First-principles data

low-density a-InGaZnO₄ model with ρ = 5.24 g·cm⁻³, In atom (neighbours O at 2.04, 2.04, 2.05 and 2.10 Å; nearest metal Ga at 3.04 Å), defect-free quenched configuration #8
functional: r2SCAN ΔSCF
remark: not checked against measurements; a learned potential made the glass
In 3d binding energy relative to the average for indium in the defect-free film: 0.01 eV

a-SiO₂/a-InGaZnO₄ stack, In atom (bonded to 5 O at 2.00 to 2.34 Å; 3.4 Å from the defect's centre; 0.6 Å into the amorphous SiO2 from the interface) at an O vacancy (charge +2; 1.3 Å into the amorphous InGaZnO4 from the interface) in a stack
functional: r2SCAN ΔSCF on HSE06 geometries
remark: atoms' shifts narrowly missed their lab check; one small model of the interface; includes a wider rearrangement of the stack; atoms move off their sites; includes this model's interface dipole; not converged with the cell's size
In 3d binding energy shift relative to the average inside the defect-free amorphous InGaZnO₄: 1.43 eV

bixbyite In2O3 (Ia-3), N on O's site next to Sn on In's site, charge 0, on the In site with 6 O at 2.18 Å, atom: In with 1 N at 2.12 Å and 5 O at 2.17 to 2.27 Å, 2.1 Å from the defect
functional: HSE06 ΔSCF on r2SCAN geometries
remark: such values missed their lab check, which had only other elements
In 3d XPS chemical shift vs. the equivalent site in the defect-free crystal: -0.32 eV
ΔE_B(In 3d) relative to the perfect-crystal In site average: -0.31 eV

a-HfO₂/a-InGa₃Zn₂O₈ stack, In atom (bonded to 5 O at 2.06 to 2.22 Å; 2.2 Å from the defect's centre; 1.0 Å into the amorphous InGa3Zn2O8 from the interface) at an O vacancy (charge +2; 2.5 Å into the amorphous InGa3Zn2O8 from the interface) in a stack
functional: HSE06 ΔSCF
remark: atoms' shifts narrowly missed their lab check; one small model of the interface; includes a wider rearrangement of the stack
In 3d binding energy shift relative to the average inside the defect-free amorphous InGa₃Zn₂O₈: 0.54 eV

amorphous In-Ga-Zn-O (In:Ga:Zn = 1:1:2), In atom (with a share of the trapped electrons; neighbours O at 2.14, 2.17, 2.34 and 2.45 Å; nearest metal Zn at 2.62 Å; 1.8 Å from the defect) at an O vacancy (charge 0; the missing O was bonded to 2 In and 2 Zn; nearest metals Zn at 1.7 Å, In at 1.8 Å, In at 2.5 Å, Zn at 2.6 Å and Zn at 3.5 Å)
functional: r2SCAN ΔSCF
remark: not checked against measurements; a learned potential made the glass
In 3d binding energy relative to the average for indium in the defect-free film: -0.37 eV

amorphous In-Ga-Zn-O (In:Ga:Zn = 1:2:1), In atom (with a share of the trapped electrons; neighbours O at 2.06, 2.07, 2.26 and 2.32 Å; nearest metal In at 2.92 Å; 5.35 Å from the defect) at interstitial H (charge -1; as a hydroxyl; nearest metals In at 2.5 Å, In at 2.6 Å, In at 2.6 Å, Ga at 2.9 Å and In at 3.0 Å)
functional: r2SCAN ΔSCF
remark: not checked against measurements; a learned potential made the glass; it may ionize in a larger cell; metals trap two of the electrons, and in HSE06 such forms are almost never as stable as charge +1; includes a lasting rearrangement of the glass; without the cell's charged background, about 0.2 eV higher per unit of positive charge
In 3d binding energy relative to the average for indium in the defect-free film: -0.24 eV

ZB InP, B substituting for In, charge 0, atom: In with 4 P at 2.55 to 2.62 Å, 4.0 Å from the defect
functional: PBEsol ΔSCF on r2SCAN geometries
remark: such values missed their lab check, which had only other elements; one k-point can split like atoms by about 0.3 eV
ΔBE(In 3d) vs. defect-free bulk: 0.02 eV

amorphous In-Ga-Zn-O (In:Ga:Zn = 4:1:1), metal with a share of the trapped electrons at an O vacancy holding one H (charge -1; with two electrons trapped on metals)
functional: HSE06 ΔSCF on r2SCAN geometries
remark: not checked against measurements; a learned potential made the glass; without the cell's charged background, about 0.2 eV higher per unit of positive charge; most sites may ionize in a larger cell; some sites aren't minima in HSE06; some sites include a lasting rearrangement of the glass; most sites are probably less stable than at charge +1
mean In 3d core-level binding-energy shift over 13 In sites (relative to the In mean in the defect-free film): -0.37 eV
min. ΔBE(In 3d) (13 In sites, vs. mean In BE of the defect-free film): -0.84 eV
maximum ΔE_B(In 3d) over 13 In-occupied sites, referenced to the mean for In in the defect-free film: 0.07 eV
site-averaged In 3d CLS in 3-fold oxygen coordination (3 sites, site BE minus mean In BE in the defect-free film): -0.23 eV
site-averaged In 3d CLS in 4-fold oxygen coordination (6 sites, site BE minus mean In BE in the defect-free film): -0.49 eV
site-averaged In 3d CLS in 5-fold oxygen coordination (3 sites, site BE minus mean In BE in the defect-free film): -0.25 eV

amorphous In-Zn-O with In:Zn = 5:1, In atom (neighbours O at 2.02, 2.08, 2.13, 2.14 and 2.28 Å; nearest metal Zn at 3.03 Å; 2.6 Å from the defect) at an O vacancy (charge +2; the missing O was bonded to 4 In; nearest metals In at 2.3 Å, In at 2.5 Å, In at 2.6 Å, In at 2.7 Å and Zn at 3.2 Å)
functional: LAK ΔSCF on r2SCAN geometries
remark: not checked against measurements; a learned potential made the glass; without the cell's charged background, about 0.2 eV higher per unit of positive charge
In 3d binding energy relative to the average for indium in the defect-free film: -0.13 eV

amorphous In-Ga-Zn-O (In:Ga:Zn = 1:1:4), In atom (with a share of the trapped electrons; neighbours O at 2.08, 2.15, 2.24, 2.41 and 2.48 Å; nearest metal Ga at 2.58 Å; 1.77 Å from the defect) at an O vacancy holding one H (charge -1; as H on metal; the missing O was bonded to 1 In and 3 Zn; nearest metals Ga at 1.5 Å, In at 1.8 Å, Zn at 2.5 Å, Zn at 2.6 Å and Zn at 3.3 Å)
functional: r2SCAN ΔSCF
remark: not checked against measurements; a learned potential made the glass; metals trap two of the electrons, and in HSE06 such forms are almost never as stable as charge +1; without the cell's charged background, about 0.2 eV higher per unit of positive charge
In 3d binding energy relative to the average for indium in the defect-free film: -0.53 eV

amorphous In-Zn-O with In:Zn = 2:1, In atom (neighbours O at 2.06, 2.15, 2.17, 2.37 and 2.44 Å; H at 1.81 Å; nearest metal Zn at 3.13 Å; 1.81 Å from the defect) at an O vacancy holding two H (charge 0; as two H on metals; the missing O was bonded to 4 In; nearest metals In at 2.1 Å, In at 2.2 Å, In at 2.7 Å, In at 3.0 Å and In at 3.5 Å)
functional: LAK ΔSCF on r2SCAN geometries
remark: not checked against measurements; a learned potential made the glass; the structure isn't a minimum in HSE06
In 3d binding energy relative to the average for indium in the defect-free film: -0.46 eV

amorphous In-Ga-O with In:Ga = 3:1, In atom (neighbours O at 2.17, 2.17, 2.23, 2.24, 2.27 and 2.62 Å; H at 2.00 Å; nearest metal In at 3.29 Å; 2.0 Å from the defect) at an O vacancy holding one H (charge +1; as H on metal; the missing O was bonded to 3 In; nearest metals In at 2.0 Å, In at 2.1 Å, In at 2.2 Å, In at 3.7 Å and In at 3.7 Å)
functional: LAK ΔSCF on r2SCAN geometries
remark: not checked against measurements; a learned potential made the glass; without the cell's charged background, about 0.2 eV higher per unit of positive charge
In 3d binding energy relative to the average for indium in the defect-free film: 0.33 eV

amorphous In-Ga-Zn-O (In:Ga:Zn = 3:2:1), In atom (with a share of the trapped electrons; neighbours O at 2.21, 2.24, 2.27, 2.37, 2.39 and 2.41 Å; nearest metal In at 2.86 Å; 3.55 Å from the defect) at an O vacancy holding one H (charge -1; as H on metal; the missing O was bonded to 2 In and 1 Zn; nearest metals In at 2.0 Å, Zn at 2.3 Å, In at 2.5 Å, Ga at 2.8 Å and Ga at 3.4 Å)
functional: r2SCAN ΔSCF
remark: not checked against measurements; a learned potential made the glass; it may ionize in a larger cell; metals trap two of the electrons, and in HSE06 such forms are almost never as stable as charge +1; without the cell's charged background, about 0.2 eV higher per unit of positive charge
In 3d binding energy relative to the average for indium in the defect-free film: -0.07 eV

amorphous In-Ga-Zn oxide (In:Ga:Zn = 3:1:2), In atom (neighbours O at 2.18, 2.19, 2.20, 2.26 and 2.38 Å; H at 1.79 Å; nearest metal Zn at 3.04 Å; 1.79 Å from the defect) at an O vacancy holding one H (charge +1; as H on metal; the missing O was bonded to 3 In; nearest metals In at 2.0 Å, In at 2.3 Å, In at 2.5 Å, Zn at 3.6 Å and In at 3.7 Å)
functional: HSE06 ΔSCF on r2SCAN geometries
remark: not checked against measurements; a learned potential made the glass; without the cell's charged background, about 0.2 eV higher per unit of positive charge
In 3d binding energy relative to the average for indium in the defect-free film: -0.20 eV

amorphous In-Ga-Zn-O (In:Ga:Zn = 5:1:6), In atom (with a share of the trapped electrons; neighbours O at 2.10, 2.10 and 2.13 Å; nearest metal Ga at 2.59 Å; 1.78 Å from the defect) at an O vacancy (charge 0; the missing O was bonded to 2 In and 1 Ga; nearest metals Ga at 1.5 Å, In at 1.8 Å, Zn at 3.2 Å, In at 3.3 Å and Zn at 3.4 Å)
functional: HSE06 ΔSCF on r2SCAN geometries
remark: not checked against measurements; a learned potential made the glass; includes a lasting rearrangement of the glass
In 3d binding energy relative to the average for indium in the defect-free film: -0.55 eV

a-Al₂O₃/a-In₃GaZn₂O₈ stack, In atom (bonded to 6 O at 2.07 to 2.46 Å; 3.1 Å from the defect's centre; 1.4 Å into the amorphous In3GaZn2O8 from the interface) at interstitial H (charge +1; 1.2 Å into the amorphous Al2O3 from the interface) in a stack
functional: r2SCAN ΔSCF on HSE06 geometries
remark: atoms' shifts narrowly missed their lab check; one small model of the interface; includes a wider rearrangement of the stack
In 3d binding energy shift relative to the average inside the defect-free amorphous In₃GaZn₂O₈: 0.64 eV

amorphous In-Ga-Zn-O (In:Ga:Zn = 2:1:2), In atom (with a share of the trapped electrons; neighbours O at 2.20, 2.24, 2.24, 2.32 and 2.39 Å; nearest metal Zn at 2.87 Å; 1.86 Å from the defect) at an O vacancy (charge 0; the missing O was bonded to 2 In, 1 Ga and 1 Zn; nearest metals Zn at 1.5 Å, In at 1.9 Å, Ga at 2.5 Å, In at 2.6 Å and Zn at 3.1 Å)
functional: LAK ΔSCF on r2SCAN geometries
remark: not checked against measurements; a learned potential made the glass
In 3d binding energy relative to the average for indium in the defect-free film: -0.12 eV

amorphous In-Ga-Zn-O (In:Ga:Zn = 2:1:1), In atom (neighbours O at 2.08, 2.12, 2.14, 2.18, 2.38 and 2.49 Å; nearest metal Ga at 3.06 Å; 2.59 Å from the defect) at interstitial H (charge +1; as a hydroxyl; nearest metals Zn at 2.6 Å, In at 2.6 Å, In at 2.6 Å, Zn at 3.0 Å and Ga at 3.0 Å)
functional: r2SCAN ΔSCF
remark: not checked against measurements; a learned potential made the glass; without the cell's charged background, about 0.2 eV higher per unit of positive charge
In 3d binding energy relative to the average for indium in the defect-free film: -0.02 eV

amorphous In-Ga-Zn oxide (In:Ga:Zn = 3:1:1), In atom (neighbours O at 2.09, 2.14, 2.20 and 2.24 Å; H at 1.82 Å; nearest metal Ga at 3.17 Å; 1.82 Å from the defect) at an O vacancy holding two H (charge +2; as one H on metal and a hydroxyl; the missing O was bonded to 3 In; nearest metals In at 1.8 Å, In at 2.5 Å, In at 2.7 Å, Zn at 3.3 Å and In at 3.5 Å)
functional: HSE06 ΔSCF on r2SCAN geometries
remark: not checked against measurements; a learned potential made the glass; without the cell's charged background, about 0.2 eV higher per unit of positive charge
In 3d binding energy relative to the average for indium in the defect-free film: 0.18 eV

amorphous Al2O3 on amorphous InGaZnO4, In atom (bonded to 5 O at 2.16 to 2.38 Å and 1 N at 2.21 Å; bonded to the added N; 1.0 Å into the amorphous InGaZnO4 from the interface) at an O vacancy with added NH (charge 0; 1.2 Å into the amorphous InGaZnO4 from the interface) in a stack
functional: HSE06 ΔSCF
remark: atoms' shifts narrowly missed their lab check; one small model of the interface
In 3d core-level shift relative to the same atom in the defect-free structure: -0.13 eV

amorphous In-Ga-Zn-O (In:Ga:Zn = 5:1:3), In atom (with a share of the trapped electrons; neighbours O at 2.11, 2.16, 2.20 and 2.42 Å; nearest metal In at 2.92 Å; 1.77 Å from the defect) at an O vacancy (charge 0; the missing O was bonded to 3 In and 1 Zn; nearest metals In at 1.7 Å, In at 1.8 Å, In at 2.7 Å, Zn at 2.7 Å and In at 3.6 Å)
functional: r2SCAN ΔSCF
remark: not checked against measurements; a learned potential made the glass
In 3d binding energy relative to the average for indium in the defect-free film: -0.17 eV

amorphous In-Ga-Zn-O (In:Ga:Zn = 2:2:1), In atom (neighbours O at 2.07, 2.08, 2.09, 2.20 and 2.23 Å; nearest metal Ga at 2.95 Å; 3.64 Å from the defect) at interstitial H (charge +1; as a hydroxyl; nearest metals In at 2.4 Å, In at 2.6 Å, Ga at 2.7 Å, In at 3.1 Å and In at 3.3 Å)
functional: HSE06 ΔSCF on r2SCAN geometries
remark: not checked against measurements; a learned potential made the glass; includes a lasting rearrangement of the glass; without the cell's charged background, about 0.2 eV higher per unit of positive charge
In 3d binding energy relative to the average for indium in the defect-free film: 0.20 eV

amorphous In-Ga-Zn-O (In:Ga:Zn = 10:1:1), metal with a share of the trapped electrons at interstitial H (charge -1; with two electrons trapped on metals)
functional: HSE06 ΔSCF on r2SCAN geometries
remark: not checked against measurements; a learned potential made the glass; without the cell's charged background, about 0.2 eV higher per unit of positive charge; most sites may ionize in a larger cell; some sites aren't minima in HSE06; most sites include a lasting rearrangement of the glass; most sites are probably less stable than at charge +1
mean In 3d core-level binding-energy shift over 23 In sites (relative to the In mean in the defect-free film): -0.43 eV
min. ΔBE(In 3d) (23 In sites, vs. mean In BE of the defect-free film): -1.05 eV
maximum ΔE_B(In 3d) over 23 In-occupied sites, referenced to the mean for In in the defect-free film: -0.07 eV
site-averaged In 3d CLS in 3-fold oxygen coordination (7 sites, site BE minus mean In BE in the defect-free film): -0.54 eV
site-averaged In 3d CLS in 4-fold oxygen coordination (14 sites, site BE minus mean In BE in the defect-free film): -0.34 eV

amorphous In-Ga-Zn-O (In:Ga:Zn = 1:4:1), In atom (with a share of the trapped electrons; neighbours O at 2.09, 2.25, 2.34 and 2.45 Å; nearest metal Ga at 2.61 Å; 1.09 Å from the defect) at an O vacancy (charge 0; the missing O was bonded to 1 In and 2 Ga; nearest metals In at 1.1 Å, Ga at 1.5 Å, Ga at 3.2 Å, Ga at 3.3 Å and Ga at 3.4 Å)
functional: LAK ΔSCF on r2SCAN geometries
remark: not checked against measurements; a learned potential made the glass; includes a lasting rearrangement of the glass
In 3d binding energy relative to the average for indium in the defect-free film: 0.10 eV

amorphous In-Zn-O with In:Zn = 1:2, In atom (with a share of the trapped electrons; neighbours O at 2.12, 2.13, 2.25, 2.40 and 2.57 Å; nearest metal Zn at 2.68 Å; 3.93 Å from the defect) at interstitial H (charge -1; as a hydroxyl; nearest metals Zn at 2.4 Å, In at 2.4 Å, In at 2.8 Å, Zn at 3.0 Å and In at 3.0 Å)
functional: LAK ΔSCF on r2SCAN geometries
remark: not checked against measurements; a learned potential made the glass; it may ionize in a larger cell; metals trap two of the electrons, and in HSE06 such forms are almost never as stable as charge +1; without the cell's charged background, about 0.2 eV higher per unit of positive charge
In 3d binding energy relative to the average for indium in the defect-free film: -0.20 eV

amorphous-Al₂O₃/bixbyite-In₂O₃(001) stack, In atom (bonded to 6 O at 2.17 to 2.20 Å; 6.2 Å into the bixbyite In2O3 from the interface) in a stack
functional: PBEsol ΔSCF on HSE06 geometries
remark: atoms' shifts narrowly missed their lab check; one small model of the interface
core-level In 3d binding-energy shift (relative to the mean line inside the bixbyite In2O3): -0.05 eV
initial-state part of the In 3d shift (relative to the mean line inside the bixbyite In2O3): -0.06 eV
final-state (screening) part of the In 3d shift (relative to the mean line inside the bixbyite In2O3): 0.01 eV

amorphous In-Ga oxide (In:Ga = 1:1), In atom (neighbours O at 2.09, 2.09, 2.10, 2.13 and 2.15 Å; nearest metal Ga at 3.20 Å; 2.33 Å from the defect) at an O vacancy (charge +2; the missing O was bonded to 3 In and 1 Ga; nearest metals Ga at 2.0 Å, In at 2.3 Å, In at 2.5 Å, In at 2.7 Å and In at 3.3 Å)
functional: r2SCAN ΔSCF
remark: not checked against measurements; a learned potential made the glass; without the cell's charged background, about 0.2 eV higher per unit of positive charge
In 3d binding energy relative to the average for indium in the defect-free film: -0.03 eV

amorphous In-Ga-O with In:Ga = 2:1, In atom (with a share of the trapped electrons; neighbours O at 2.08, 2.12 and 2.22 Å; nearest metal In at 2.79 Å; 1.71 Å from the defect) at an O vacancy (charge 0; the missing O was bonded to 3 In and 1 Ga; nearest metals In at 1.7 Å, In at 2.0 Å, Ga at 2.2 Å, In at 2.7 Å and Ga at 3.3 Å)
functional: HSE06 ΔSCF on r2SCAN geometries
remark: not checked against measurements; a learned potential made the glass; includes a lasting rearrangement of the glass
In 3d binding energy relative to the average for indium in the defect-free film: -0.14 eV